Calculated properties

Q: What does optB88-vdW//rev-vdW-DF2 give for the splitting of surface-bound SiHCl₃ into adsorbed SiCl₃ and one hydrogen adatom on the silicon-terminated (112) face of tetragonal MoSi₂ precovered with 8.1 chlorine atoms per square nanometer (1.24 nm² surface supercell) (remark: the same calculation in rev-vdW-DF2 missed its lab check on clean surfaces' barriers; the layer has a lower arrangement that the search missed; the surface itself rearranges; the layer rearranges into a higher form than its reference, and a lower one may exist; may include a further rebuilding of the surface)?
A: The TS energy vs. gas-phase reactant is 1.95 eV.

Q: What does RPBE//rev-vdW-DF2 give for the reaction Ni(iPr-dad)2* → Ni(iPr-dad)* + iPr-dad* on Ni/Si-terminated NiSi(111) precovered with 0.6 iPr-dad per nm² (1.54 nm² cell, iPr-dad: 1,4-diisopropyl-1,4-diazabutadiene) (remark: the layer rearranges into a higher form than its reference, and a lower one may exist; any barrier to entering the layer is left out; DFT didn't follow the whole path)?
A: The TS energy vs. gas-phase reactant is 2.77 eV.

Task: estimate the optB88-vdW//rev-vdW-DF2 result for the reaction Ru(hfac)2(CO)2* → Ru(CF3C(O)CC(CF3)O)(hfac)(CO)2* + H* on Ru(0001) precovered with 3.8 CO per nm² (1.59 nm² cell, hfac: hexafluoroacetylacetonate) (remark: the same calculation in rev-vdW-DF2 missed its lab check on clean surfaces' barriers; the barrier may be too high, as the path starts above the reactants' lowest state; any barrier to entering the layer is left out).
Answer: TS energy vs. gas-phase reactant -1.92 eV

Task: estimate the optB88-vdW//rev-vdW-DF2 result for the SiH₃N(CH₃)₂* → N(CH₃)₂* + SiH₃* step on a mixed Co/Si-terminated CoSi(100) slab carrying 1.9 co-adsorbed Cp per nm² (1.56 nm² surface supercell) (remark: the same calculation in rev-vdW-DF2 missed its lab check on clean surfaces' barriers).
Answer: TS energy vs. gas-phase reactant -0.74 eV

Q: What does optB88-vdW//rev-vdW-DF2 give for H₂* → 2 H* on F-precovered Mo(110) (10.7 F/nm²) (1.12 nm² surface supercell) (remark: the same calculation in rev-vdW-DF2 missed its lab check on clean surfaces' barriers; the layer has a lower arrangement that the search missed; any barrier to entering the layer is left out)?
A: The TS energy vs. gas-phase reactant is 0.07 eV.

Task: estimate the optB88-vdW//rev-vdW-DF2 result for the elementary step CH₃CH₂OH* → CH₃CHOH* + H* on PF₃-covered Rh(111) with 3.0 preadsorbed PF₃ per nm² (1.01 nm² surface supercell) (remark: the same calculation in rev-vdW-DF2 missed its lab check on clean surfaces' barriers; any barrier to entering the layer is left out).
Answer: TS energy vs. gas-phase reactant -0.25 eV

Q: What does optB88-vdW//rev-vdW-DF2 give for I loss from SiH₂I₂* to give SiH₂I* and I* on the Si-terminated (112) facet of tetragonal-phase WSi₂ already covered by 5.6 I adatoms per nm² (1.24 nm² surface supercell) (remark: the same calculation in rev-vdW-DF2 missed its lab check on clean surfaces' barriers; the layer has a lower arrangement that the search missed; the surface itself rearranges; the layer rearranges into a higher form than its reference, and a lower one may exist; may include a further rebuilding of the surface)?
A: The TS energy vs. gas-phase reactant is 1.32 eV and the TS energy shift, covered minus clean surface, gas-referenced is 1.81 eV.

Q: What does RPBE//rev-vdW-DF2 give for the reaction Co(iPr-dad)2* → Co(CH3CH(CH3)NCHCNCH(CH3)CH3)(iPr-dad)* + H* on Si-terminated CoSi2(111) precovered with 6.1 H per nm² (1.49 nm² cell, iPr-dad: 1,4-diisopropyl-1,4-diazabutadiene) (remark: any barrier to entering the layer is left out)?
A: The TS energy vs. gas-phase reactant is 1.79 eV.

Q: What does optB88-vdW//rev-vdW-DF2 give for the reaction SiI3OCH3* → SiI2OCH3* + I* on Si-terminated HfSi(210) (axes b < c < a) (remark: the same calculation in rev-vdW-DF2 missed its lab check; it probably has a faster way to split)?
A: The TS energy vs. gas-phase reactant is -2.75 eV.

Q: What does r2SCAN+rVV10//rev-vdW-DF2 give for the reaction Ir(C2H4)2(Cp)* → Ir(C2H4)(Cp)* + C2H4* on Ir(211) precovered with 5.5 H per nm² (1.82 nm² surface supercell) (remark: the same calculation in rev-vdW-DF2 missed its lab check on clean surfaces' barriers)?
A: The TS energy vs. gas-phase reactant is -3.40 eV.

Task: estimate the r2SCAN+rVV10//rev-vdW-DF2 result for the reaction Ni(iPr-amd)2* → Ni(CH₃CH(CH₂)NC(CH₃)NCH(CH₃)CH₃)(iPr-amd)* + H* on Al/Ni-terminated NiAl(110) precovered with 1.8 CH₃CH(CH₂)CH₃ per nm² (1.64 nm² cell, iPr-amd: N,N'-diisopropylacetamidinate) (remark: the same calculation in rev-vdW-DF2 missed its lab check on clean surfaces' barriers; any barrier to entering the layer is left out).
Answer: TS energy vs. gas-phase reactant -0.82 eV

Task: estimate the RPBE//rev-vdW-DF2 result for Cl transfer to the surface (Al(CH₃)₂Cl* → Al(CH₃)₂* + Cl*) on the Al-terminated Al₃Ta(110) slab with a preadsorbed I layer of 5.7 atoms nm⁻² (1.4 nm² surface supercell) (remark: the layer rearranges into a higher form than its reference, and a lower one may exist; any barrier to entering the layer is left out).
Answer: TS energy vs. gas-phase reactant 0.66 eV

Task: estimate the r2SCAN+rVV10//rev-vdW-DF2 result for the reaction Ni(CH2CHCH2)2* → Ni(CH2CHCH2)* + CH2CHCH2* on Ni-terminated δ-Ni2Si(100) (axes b < a < c) precovered with 4.8 I per nm² (1.05 nm² surface supercell) (remark: the same calculation in rev-vdW-DF2 missed its lab check on clean surfaces' barriers; the layer rearranges into a higher form than its reference, and a lower one may exist).
Answer: TS energy vs. gas-phase reactant -0.96 eV

Task: estimate the r2SCAN+rVV10//rev-vdW-DF2 result for SiHCl₃* dissociation to SiCl₃* + H* on the (110) face of Si-terminated Mo₃Si carrying 3.7 PF₃ per nm² (1.35 nm² surface supercell) (remark: the same calculation in rev-vdW-DF2 missed its lab check on clean surfaces' barriers; any barrier to entering the layer is left out).
Answer: TS energy vs. gas-phase reactant -0.15 eV

Task: estimate the optB88-vdW//rev-vdW-DF2 result for H transfer to the surface (SiH₃Cl* → SiH₂Cl* + H*) on the Si-terminated TaSi₂(101̄2) slab with a preadsorbed F layer of 15.7 atoms nm⁻² (1.53 nm² surface supercell) (remark: the same calculation in rev-vdW-DF2 missed its lab check on clean surfaces' barriers; the layer has a lower arrangement that the search missed; the surface itself rearranges; counts from the reactant's rearranged layer; the top may be too high, as its layer is in a higher form than the reactant's; the search may have missed a lower arrangement of the layer; may include a further rebuilding of the surface; the saddle is mainly another motion than the bond's breaking).
Answer: TS energy vs. gas-phase reactant 0.94 eV

Task: estimate the r2SCAN+rVV10//rev-vdW-DF2 result for the reaction CO2* → CO* + O* on Ru/Si-terminated CsCl-type RuSi(110) precovered with 6.2 CO per nm² (0.97 nm² cell) (remark: the same calculation in rev-vdW-DF2 missed its lab check on clean surfaces' barriers; any barrier to entering the layer is left out).
Answer: TS energy vs. gas-phase reactant -0.18 eV

Q: What does r2SCAN+rVV10//rev-vdW-DF2 give for the reaction SiH2I2* → SiH2I* + I* on Si-terminated MnP-type RhSi(011) (axes b < a < c) precovered with 8.8 Cl per nm² (1.58 nm² cell) (remark: the same calculation in rev-vdW-DF2 missed its lab check on clean surfaces' barriers; a lower path may have been missed; any barrier to entering the layer is left out)?
A: The TS energy vs. gas-phase reactant is 0.23 eV.

Task: estimate the RPBE//rev-vdW-DF2 result for the reaction ScCp3* → ScCp2* + (Cp)* on Sc/Si-terminated ScSi(010) (axes c < a < b) (remark: only an estimate, as no saddle converged; the top lies below the separated reactants or products).
Answer: TS energy vs. gas-phase reactant -0.17 eV

Task: estimate the RPBE//rev-vdW-DF2 result for the reaction IrCl(CO)3* → Ir(CO)3* + Cl* on Si-terminated IrSi(011) (axes b < a < c) precovered with 19.1 Ir per nm² (1.57 nm² cell).
Answer: TS energy vs. gas-phase reactant -1.49 eV

Task: estimate the rev-vdW-DF2 result for Cl transfer to the surface (Nb(CH₃)₃Cl₂* → Nb(CH₃)₃Cl* + Cl*) on the Si-terminated NbSi₂(101̄2) slab with a preadsorbed H layer of 9.8 atoms nm⁻² (1.53 nm² surface supercell) (remark: this method missed its lab check on clean surfaces' barriers; the saddle has no imaginary mode on a rigid slab; the surface itself rearranges; the layer rearranges into a higher form than its reference, and a lower one may exist).
Answer: TS energy vs. gas-phase reactant -0.58 eV and TS energy shift, covered minus clean surface, gas-referenced 0.88 eV

Task: estimate the RPBE//rev-vdW-DF2 result for the reaction AlH(CH3)2* → Al(CH3)2* + H* on Al-terminated γ-TiAl(110) precovered with 8.8 Cl per nm² (1.37 nm² surface supercell) (remark: the layer has a lower arrangement that the search missed; the surface itself rearranges; counts from the reactant's rearranged layer; the top may be too high, as its layer is in a higher form than the reactant's; the search may have missed a lower arrangement of the layer; may include a further rebuilding of the surface; the layer is metastable; any barrier to entering the layer is left out).
Answer: TS energy vs. gas-phase reactant -0.09 eV

Task: estimate the rev-vdW-DF2 result for bond scission in RuCl₂(CO)₃* giving RuCl₂(CO)₂* and CO* on the Al-terminated (100) facet of RuAl bearing 14.9 Al adatoms per nm² (1.07 nm² surface supercell) (remark: this method missed its lab check on clean surfaces' barriers; the layer is metastable; only an estimate, as no saddle converged; further bonds break past the saddle).
Answer: TS energy vs. gas-phase reactant -3.55 eV and TS energy shift, covered minus clean surface, gas-referenced 0.18 eV

Q: What does optB88-vdW//rev-vdW-DF2 give for the reaction Cu(hfac)2* → Cu(hfac)* + hfac* on Al-terminated θ-CuAl2(001) precovered with 21.9 Cu per nm² (1.83 nm² cell, hfac: hexafluoroacetylacetonate) (remark: the same calculation in rev-vdW-DF2 missed its lab check on clean surfaces' barriers; the surface itself rearranges; counts from the reactant's rearranged layer; the layer is metastable; only an estimate, as no saddle converged)?
A: The TS energy vs. gas-phase reactant is -2.96 eV.

Task: estimate the RPBE//rev-vdW-DF2 result for SiHCl₃(ads) → SiCl₃(ads) + H(ads) on Si-terminated PtSi(011), axes b < a < c, at an Cl precoverage of 6.3 nm⁻² (1.58 nm² surface supercell) (remark: the surface itself rearranges).
Answer: TS energy vs. gas-phase reactant 2.62 eV